First-principles data

Formula & Space group & System & Theory & Computed E_gap [eV] \\
\hline
niobium zirconium boride Nb4ZrB6 & Cmmm & with the lattice vectors of Nb4VB6 & DFT (PBEsol) & 0.00 \\
C22H14N2 & P21/c & - & DD-RSH-CAM & 3.71 \\
TiW2Mn & P4/nmm & +2.4% biaxial strain in the (001) plane & MGGAC & 0.00 \\
magnesium zirconium trioxide (MgZrO3) & Amm2 & - & M05-2X & 6.23 \\
iron zinc silicide Fe2ZnSi & P4/mmm & - & DFT-LDA & 0.00 \\
PbS2 & Pnma & - & DFT (PBEsol) & 0.19 \\
lead zinc selenide Pb5ZnSe6 & C2/m & uniaxial strain ε = +1% along [001] & evGW0@PBEsol & 0.84 \\
Zn7S5SeTe & R3m & - & HSE06 hybrid DFT & 1.21 \\
Ta2WMo6 & C2/m & - & HISS & 0.00 \\
cadmium beryllium sulfide Cd4BeS5 & R3m & - & evGW0@r²SCAN & 2.49 \\
ordered ZnW0.5Mo0.5N2 & P-6m2 & - & SCAN+rVV10 & 0.43 \\
Pt-Cu compound Pt2Cu3 & R-3m & - & HSE06 hybrid DFT & 0.00 \\